PBEsol gives Ta4CN in I-4m2 (remark: without LO-TO splitting) a highest zone-center phonon of 698 cm-1.